{"formula": "bare Si(100), with buckled dimers (p(2×2))", "case": "reaction InMe3 → InMe2* + Me* (dissociative adsorption), A_cell = 1.18 nm²", "xc": "r2SCAN+rVV10", "remark": "this method missed its lab check on barriers; no saddle was found", "activation barrier (from the start of the path) [eV]": 0.00}
{"formula": "α-cristobalite SiO2(101) with 4.9 single silanols per nm²", "case": "reaction O-H* + SiMe3Cl + NH3 → O-SiMe3* + NH3·HCl (first ligand exchange), 1.63 nm² cell", "xc": "ωB97M-V//r2SCAN+rVV10 with a CCSD(T) cluster correction", "remark": "r2SCAN+rVV10 missed its lab check on barriers; a higher saddle may lie on the way; the saddle covers only a later part of the step", "activation barrier (from the start of the path) [eV]": 1.11, "transition-state energy (relative to the separated reactants) [eV]": -0.37, "reverse barrier (from the adsorbed products) [eV]": 1.22}